DFT results

| compound | system | theory | remark | binding energy of the Mo 3d5/2 photoemission line (zero at the Fermi level, calibrated using one measured line) [eV] | Mo 3d5/2 binding energy shift relative to the substrate peak [eV] | Mo 3d5/2 initial-state shift vs. the substrate line [eV] | final-state relaxation term in BE(Mo 3d5/2) − BE(substrate Mo 3d5/2) [eV] |
|---|---|---|---|---|---|---|---|
| bare Mo(110) | surface Mo atom (bonded to 10 Mo, and to 2 C and Ru of the adsorbate; 0.1 Å above the adsorbate-free surface's top heavy atom; one of 2 alike) beside intact adsorbed Ru(EtCp)2, coverage 0.89 per nm² | r²SCAN ΔSCF on r²SCAN+rVV10 geometries | its lab check passed, but had no case like this; partly dissociated, with a bond stretched by over 18% | 227.88 | -0.02 | -0.02 | 0.00 |